Simulation summary

[rev-vdW-DF2//r2SCAN+rVV10] Si(100)-(2×1) fully terminated by H–Si–Si–NH2 dimers, all oriented the same way along the row, reaction N-H* + MgCp2 → N-Mg(C5H5)* + CpH (first ligand exchange), simulation cell of area 1.18 nm² (remark: not checked against measurements): net energy change from isolated reactants to isolated products = -0.15 eV, pre-desorption reaction energy E_rxn (vs. separated reactants) = -0.48 eV, desorption energy of the gas-phase product = 0.34 eV
[r2SCAN+rVV10//rev-vdW-DF2] H loss from C6H6* to give H* and cyclic CCHCHCHCHCH* on Ir(111) (remark: not checked against measurements): reaction energy E_rxn, non-interacting separate adsorbates = 0.47 eV
[r2SCAN+rVV10//rev-vdW-DF2] the reaction cyclo[CH2CH2CH2CH2CH]* → cyclo[CH2CH2CH2CHCH]* + H* on Al/Ir-terminated IrAl(110) (remark: not checked against measurements): reaction energy E_rxn, non-interacting separate adsorbates = -0.96 eV
[rev-vdW-DF2] the reaction Ir(CO)3* → Ir(CO)2* + CO* on Si-terminated IrSi(011) (axes b < a < c) (remark: this method puts whole depositions too far uphill): reaction energy E_rxn, non-interacting separate adsorbates = -0.39 eV
[optB88-vdW//r2SCAN+rVV10] amorphous Si2N2O (1.7 NH2/nm², 3.4 OH/nm², 3.4 NH/nm²), reaction O-H* + SiCl4 → O-SiCl3* + HCl, supercell area of 1.18 nm² (remark: not checked against measurements; its edge-sharing tetrahedra may be unusually reactive; one patch of a glass that a learned potential made; the slab has a lower form): adsorbed-product state energy with respect to the isolated reactants = -0.70 eV, E(separated products) − E(separated reactants) = -0.69 eV, desorption energy of the gaseous by-product = 0.01 eV
[HSE06-D3(BJ)//r2SCAN+rVV10] a-SiO2 (4.1 OH/nm²), reaction [C2H3O2]* + RuCp2 → C5H5* + [C2H3O2]Ru(C5H5) (RuCp2 = bis(cyclopentadienyl)ruthenium) at a full inhibitor layer of acetic acid (bound by AcOH + OH* → C2H3O2* + H2O; 3.4 per nm²), less one molecule per cell,, supercell area of 1.45 nm² (remark: not checked against measurements; one patch of a glass that a learned potential made; the slab has a lower form): adsorbed-product state energy with respect to the isolated reactants = 1.55 eV, E(separated products) − E(separated reactants) = 2.91 eV
[optB88-vdW//rev-vdW-DF2] HBr* → Br* + H* on N-precovered Mo(110) (8.0 N/nm²), A = 1.12 nm² (remark: not checked against measurements): reaction energy E_rxn, non-interacting separate adsorbates = -1.15 eV
[ωB97M-V//r2SCAN+rVV10] LaF3(0001), ligand transfer F* + Al(CH3)3 → CH3* + AlF(CH3)2, which hands CH3 to a top La atom (originally bonded to 9 F), cell area 1.33 nm² (remark: not checked against measurements; the ligand ends on another atom): energy of reaction between the separated reactants and the separated products = 0.87 eV, product desorption energy = 1.14 eV